[rev-vdW-DF2] CH3/CO-covered δ-Ni2Si(100) (b < a < c, Ni-terminated, 5.7 CO/nm²), slab cell with a surface area of 1.05 nm² (remark: this method missed its lab check on clean surfaces): chemisorption or physisorption energy (negative if bound) = -2.10 eV, adsorption energy relative to that on the clean surface (positive = destabilized) = 0.08 eV
[rev-vdW-DF2] H2 on Si-terminated tetragonal WSi2(112) with 14.5 preadsorbed Si atoms/nm², slab cell with a surface area of 1.24 nm² (remark: this method missed its lab check on clean surfaces; the surface itself rearranges; the layer rearranges into a lower form than its reference; an adsorbed state may be short-lived; the search may have missed a lower arrangement of the layer): chemisorption or physisorption energy (negative if bound) = -0.25 eV, adsorption energy relative to that on the clean surface (positive = destabilized) = -0.19 eV
[r2SCAN+rVV10//rev-vdW-DF2] SiI3OCH(CH3)2 on the Si/Ti-terminated (0001) surface of Ti5Si3 (remark: the same calculation in rev-vdW-DF2 missed its lab check; run without spin, with rev-vdW-DF2's change with spin added; the program warned about an electronic state; an adsorbate has partly split): chemisorption or physisorption energy (negative if bound) = -3.31 eV, formation energy, gas references CH4, H2O, SiH4, HI and H2 = -4.03 eV
[RPBE-D3//r2SCAN+rVV10] Zr(NEtMe)4 adsorbed on bare Si0.5Ge0.5(100), with buckled dimers (p(2×2)), undissociated, 0.41 molecules/nm² (remark: the same calculation in r2SCAN+rVV10 missed its lab check; partly dissociated, with a bond stretched by over 18%; one random arrangement of the alloy): E_slab+ads − E_slab − E_ads,free = -2.87 eV
[optB88-vdW//rev-vdW-DF2] Ir(EtCp)(chd) adsorbed on Ir(111) precovered with 5.6 CO per nm², 1.61 nm² cell, chd: 1,3-cyclohexadiene (remark: the same calculation in rev-vdW-DF2 missed its lab check on clean surfaces): chemisorption or physisorption energy (negative if bound) = -1.42 eV, adsorption energy relative to that on the clean surface (positive = destabilized) = -0.03 eV
[rev-vdW-DF2] Al(dmap)I2 adsorbed on Al/Cu-terminated η2-CuAl(001) (axes b < c < a), dmap: 1-dimethylamino-2-propoxide (remark: this method missed its lab check; some starts fell apart, so it may be short-lived): chemisorption or physisorption energy (negative if bound) = -2.41 eV, ΔEf relative to Al(s), CH4(g), H2O(g), NH3(g), HI(g) and H2(g) = -1.63 eV
[ωB97M-V//r2SCAN+rVV10] Ge(100)-(2×1) with one OH and one H on each dimer (OH all on the same side of the row) and adsorbed NF3, undissociated, 0.78 molecules/nm² (remark: not checked against measurements; at best metastable, as a reacted form is lower in r2SCAN+rVV10): E_slab+ads − E_slab − E_ads,free = -0.23 eV
[RPBE-D3//r2SCAN+rVV10] SiMe3Cl adsorbed on AlN(10-10), with one OH on each top Al and one H on each top N, coverage 1.08 per nm², intact (remark: not checked against measurements; the surface is metastable, as it has a lower form): E_slab+ads − E_slab − E_ads,free = -0.43 eV
[rev-vdW-DF2] Al(CH3)2Cl adsorbed on Al/Ir-terminated IrAl(110) precovered with 7.8 CH3 per nm², 1.02 nm² cell (remark: this method missed its lab check on clean surfaces): chemisorption or physisorption energy (negative if bound) = -0.59 eV
[r2SCAN+rVV10] BCl3 adsorbed on bare NiO(100), coverage 0.73 per nm², intact (remark: not checked against measurements; no Hubbard U): E_slab+ads − E_slab − E_ads,free = -2.39 eV
[RPBE//rev-vdW-DF2] Ru(chd)(CO)3 adsorbed on Ru(10-15) precovered with 5.9 NH per nm², 1.69 nm² cell, chd: 1,3-cyclohexadiene (remark: the same calculation in rev-vdW-DF2 missed its lab check on clean surfaces; the layer rearranges into a higher form than its reference, and a lower one may exist; an adsorbed state may be short-lived; the search may have missed a lower arrangement of the layer): chemisorption or physisorption energy (negative if bound) = -0.40 eV
[rev-vdW-DF2] Co(tmeda)Cl2 adsorbed on Co/Si-terminated CoSi(100) precovered with 20.5 Co per nm², 1.56 nm² cell, tmeda: tetramethylethylenediamine (remark: this method missed its lab check on clean surfaces; an adsorbed state may be short-lived; it may split as it lands): chemisorption or physisorption energy (negative if bound) = -3.24 eV
[RPBE//rev-vdW-DF2] chlorine adatom on Si-terminated NbSi2(10-12) bearing 9.1 preadsorbed chlorine atoms per square nanometre, slab cell with a surface area of 1.53 nm² (remark: the same calculation in rev-vdW-DF2 missed its lab check on clean surfaces; the surface itself rearranges; the layer rearranges into a higher form than its reference, and a lower one may exist; the layer has a lower arrangement that the search missed; the search may have missed a lower arrangement of the layer; may include a further rebuilding of the surface): chemisorption or physisorption energy (negative if bound) = -3.01 eV, adsorption energy relative to that on the clean surface (positive = destabilized) = 0.21 eV
[ωB97M-V//r2SCAN+rVV10] B2H6 adsorbed on fluorinated anatase TiO2(101), with 5.2 terminal F and 5.2 bridging F per nm², coverage 0.86 per nm², intact (remark: not checked against measurements): E_slab+ads − E_slab − E_ads,free = -0.24 eV
[RPBE-D3//r2SCAN+rVV10] pyridine adsorbed on GaAs(110), with one OH on each top Ga and one H on each top As, coverage 0.74 per nm², intact (remark: not checked against measurements; the surface is metastable, as it has a lower form): E_slab+ads − E_slab − E_ads,free = -0.70 eV
[RPBE-D3//r2SCAN+rVV10] AlHMe2 adsorbed on bare monoclinic HfO2(-111), undissociated, 0.76 molecules/nm² (remark: not checked against measurements; counts from the monomer, though the vapour can be largely dimers): E_slab+ads − E_slab − E_ads,free = -2.27 eV